Computed values

ScGa4AlN6 (P3m1), neutral N vacancy (site 4 of 6), 36-atom cell by SCAN+rVV10 => total magnetization of the cell 1 Bohr magnetons, maximum local spin moment 0.155 Bohr magnetons
CaMnF6 (Fm-3m, #225), Ca-site Sb, 1 out of 4 by PBEsol+SOC => total magnetization of the cell 15.01 Bohr magnetons, maximum local spin moment 3.612 Bohr magnetons, maximum absolute site-resolved orbital moment m_orb 0.031 Bohr magnetons
Cs2ZrO3 (Cmcm, #63), neutral Zr monovacancy, 36-atom simulation cell by DFT-LDA => total magnetization of the cell 4 Bohr magnetons, maximum local spin moment 1.119 Bohr magnetons
chalcopyrite AgAlS2 (I-42d), Er substituting for Ag, 1 in 8 by HSE (remark: doubtful) => total magnetization of the cell 2.001 Bohr magnetons, maximum local spin moment 2.051 Bohr magnetons
ScAuO3 (Cmmm, #65), neutral Sc monovacancy, 30-atom simulation cell by r²SCAN+rVV10 => total magnetization of the cell 3 Bohr magnetons, maximum local spin moment 0.459 Bohr magnetons
NiSO4 (Cmcm, #63), neutral S monovacancy, 48-atom simulation cell by GGA-PBEsol (remark: not the ground state) => total magnetization of the cell 16 Bohr magnetons, maximum local spin moment 1.665 Bohr magnetons
Cs3CdH5 (I4/mcm, #140), Cd-site Cu, 1 out of 4 by DFT-LDA (remark: doubtful: the moment doesn't fit the electron count, so bands are partly filled on this k-mesh) => total magnetization of the cell 0.889 Bohr magnetons, maximum local spin moment 0.294 Bohr magnetons
NaGeBiTe3 (P3m1, #156), neutral Bi interstitial, 24-atom simulation cell by GGA-PBEsol (remark: doubtful: the moment doesn't fit the electron count, so bands are partly filled on this k-mesh) => total magnetization of the cell 0.532 Bohr magnetons, maximum local spin moment 0.079 Bohr magnetons
BaMg2FeH8 (P-3m1, #164), Mg-site Ga, 1 out of 6 by PBE0 (remark: doubtful) => total magnetization of the cell 0.000 Bohr magnetons, maximum local spin moment 0.000 Bohr magnetons
Li5ReO6 (C2/m, #12), Li-site Pb (site 1 of 3), 1 out of 20 by r²SCAN+rVV10 => total magnetization of the cell 1 Bohr magnetons, maximum local spin moment 0.249 Bohr magnetons
BeCd4Se5 (I-4, #82), Se-site As (next to 4 Cd), 1 out of 15 by r²SCAN+D3(BJ)-ATM => total magnetization of the cell 0.999 Bohr magnetons, maximum local spin moment 0.309 Bohr magnetons
CaTlTeI (R3m), neutral I interstitial, 28-atom cell by TPSS (remark: doubtful) => total magnetization of the cell 0.169 Bohr magnetons, maximum local spin moment 0.039 Bohr magnetons
demicheleite-(Cl) (BiSCl), Bi-site Mg, dopant: Mg, 25% by r²SCAN+D3(BJ) => total magnetization of the cell 1 Bohr magnetons, maximum local spin moment 0.402 Bohr magnetons
CoCuF6 (R-3, #148), Co-site Rh, 1 out of 4 by r²SCAN => total magnetization of the cell 20 Bohr magnetons, maximum local spin moment 3.256 Bohr magnetons
YAlN2 (P-4m2, #115), neutral Y monovacancy, 32-atom simulation cell by GGA-PBEsol => total magnetization of the cell 2.999 Bohr magnetons, maximum local spin moment 0.447 Bohr magnetons
alpha-V2O5, vanadium-site Mg, dopant: Mg, 25% by WC => total magnetization of the cell 1 Bohr magnetons, maximum local spin moment 0.317 Bohr magnetons
Y4S3O4 (Amm2, #38), neutral Y monovacancy (site 3 of 3), 33-atom simulation cell by GGA-PBEsol (remark: doubtful: the moment doesn't fit the electron count, so bands are partly filled on this k-mesh) => total magnetization of the cell 0.837 Bohr magnetons, maximum local spin moment 0.123 Bohr magnetons
BiAlO3 (P4mm, #99), Al-site Ti, 1 out of 8 by DFT-LDA (remark: doubtful: the moment doesn't fit the electron count, so bands are partly filled on this k-mesh) => total magnetization of the cell 0.511 Bohr magnetons, maximum local spin moment 0.447 Bohr magnetons
Ga2AlN3 (Pm, #6), neutral Ga monovacancy (site 4 of 4), 48-atom simulation cell by GGA-PBEsol => total magnetization of the cell 3 Bohr magnetons, maximum local spin moment 0.495 Bohr magnetons
Li2TiO3 (C2/c, #15), neutral O monovacancy (site 1 of 2), 36-atom simulation cell by AM05 (remark: doubtful: the moment doesn't fit the electron count, so bands are partly filled on this k-mesh) => total magnetization of the cell 1.571 Bohr magnetons, maximum local spin moment 0.383 Bohr magnetons
α-PbO2-type SnO2 (Pbcn), Au substituting for Sn, 25% Au by PBEsol+SOC (remark: doubtful: the moment doesn't fit the electron count, so bands are partly filled on this k-mesh) => total magnetization of the cell 0.662 Bohr magnetons, maximum local spin moment 0.255 Bohr magnetons, maximum absolute site-resolved orbital moment m_orb 0.117 Bohr magnetons
La2CrO6 (C2/c, #15), O-site N (site 3 of 3), 1 out of 24 by r²SCAN => total magnetization of the cell 1 Bohr magnetons, maximum local spin moment 0.792 Bohr magnetons
Y2ScAlN4 (I-4, #82), N-site O, dopant: O, 6.25% by DFT-LDA (remark: doubtful) => total magnetization of the cell 0.116 Bohr magnetons, maximum local spin moment 0.004 Bohr magnetons
orthorhombic CaZrO3 (Pnma, #62), Zr-site Cd, 1 out of 8 by SOGGA11 (remark: doubtful: the moment doesn't fit the electron count, so bands are partly filled on this k-mesh) => total magnetization of the cell 1.772 Bohr magnetons, maximum local spin moment 0.214 Bohr magnetons
Hf2ZrS2Se4 (P-3m1, #164), Zr-site Ta, 1 out of 4 by rVV10 (remark: doubtful: the moment doesn't fit the electron count, so bands are partly filled on this k-mesh) => total magnetization of the cell 0.761 Bohr magnetons, maximum local spin moment 0.249 Bohr magnetons
MnPt7 (I4/mmm, #139), neutral interstitial O atom, 32-atom simulation cell by HSE (remark: doubtful) => total magnetization of the cell 4.966 Bohr magnetons
TiS3 (P21/m, #11), Ti-site Ir, 1 out of 8 by r²SCAN+D3(BJ) => total magnetization of the cell 1 Bohr magnetons, maximum local spin moment 0.271 Bohr magnetons
MoMnGaC (P63mc, #186), C-site B, 1 out of 8 by HSE => total magnetization of the cell 21.17 Bohr magnetons, maximum local spin moment 3.235 Bohr magnetons
La2MnAuN (P4/mmm, #123), neutral La monovacancy, 30-atom simulation cell by HSE => total magnetization of the cell 21.43 Bohr magnetons, maximum local spin moment 3.702 Bohr magnetons
Ca5VO6 (C2/m, #12), O-site N (site 1 of 2), 1 out of 24 by r²SCAN (remark: not the ground state) => total magnetization of the cell 11 Bohr magnetons, maximum local spin moment 2.401 Bohr magnetons
Al4GeSiO10 (Amm2, #38), neutral Al monovacancy (site 1 of 2), 48-atom simulation cell by r²SCAN+D3(BJ) (remark: doubtful) => total magnetization of the cell 3 Bohr magnetons
Bi2S2Se (Immm, #71), Se-site As, dopant: As, 11.1% by PBEsol+D3(BJ) => total magnetization of the cell 1 Bohr magnetons, maximum local spin moment 0.309 Bohr magnetons